Simulation summary

| crystal | space group | case | theory | electronic permittivity, as AMSET was given it |
|---|---|---|---|---|
| ordered MgSn0.5Si0.5P2 | I-4 | - | perturbation theory (r²SCAN) | 8.0 |
| strontium zinc nitride SrZn2N2 | P-3m1 | - | perturbation theory (r²SCAN) | 7.3 |
| ordered CdSe0.2S0.8 | R3m | - | perturbation theory (r²SCAN) | 5.7 |
| Cu2GeS3TeZn | Cm | - | perturbation theory (r²SCAN) | 9.7 |
| ordered BeTe0.75Se0.25 | I-42m | temperature: 900, bands: hse06, carriers: electrons, doping: 19 | perturbation theory (r²SCAN) | 6.6 |
| AgAsGa2Se2 | I-4m2 | - | perturbation theory (r²SCAN) | 9.4 |
| Cu2GeSe4Sr | Ama2 | - | perturbation theory (r²SCAN) | 8.2 |
| copper cadmium aluminum sulfide CuCd2AlS4 | I-4 | - | perturbation theory (r²SCAN) | 5.9 |